Calculated properties

| crystal | space group | case | functional | remark | ΔE$_{f}$ [eV] |
|---|---|---|---|---|---|
| TaW$_{2}$Mo$_{2}$N$_{5}$ | #156 | neutral vacant molybdenum site (site 2 of 2), supercell size: 40 atoms, reference: pure elements | PET-OMat-S (machine-learned potential) | - | -0.60 |
| AlB$_{5}$N$_{6}$ | #146 | neutral vacant boron site (site 1 of 3), supercell size: 48 atoms, reference: pure elements | PW91 | doubtful: it includes the strain energy of another functional's geometry | 7.64 |
| Ba$_{4}$Zr$_{3}$SnO$_{12}$ | #123 | neutral vacant zirconium site (site 1 of 2), supercell size: 40 atoms, reference: pure elements | r²SCAN | - | 17.79 |
| anatase-type ZrO$_{2}$ | - | neutral vacant oxygen site, 30-atom cell, O-rich growth conditions | PBE | - | 6.29 |